Simulation summary

compound	symmetry	method	calculated E$_g$ [eV]
PuCa$_3$Na$_2$O$_6$	C2/m	HSE	3.47
UCaLiF8	I-4	HSE	3.48
RhCoAs$_2$	P2$_1$/m	HSE	0.00
AlGa$_2$MgBa	I$\bar{4}$m2	r²SCAN	0.00
Rh$_6$NiV$_5$	Immm	r²SCAN	0.00
Na2CaCoF6	P21/c	r2SCAN+U	4.06
Al$_3$NiLa$_4$O$_{12}$	I4/mmm	HSE	2.24
VPdSe$_4$	Cm	HSE	0.06
Co$_5$Sc$_2$SiB$_2$	P4/mbm	r²SCAN	0.00
Rh$_5$CrV$_2$	Pbam	r²SCAN	0.00
C$_6$H$_{18}$Cl$_2$N$_2$O$_2$Zn	P2$_1$	r2SCAN+rVV10	5.29
Ba2CaCrN4	Pmmn	HSE	1.80